Zn7Be24GeTe32 (P-42m); r2SCANh; theoretical VBM–CBM gap: 1.77 eV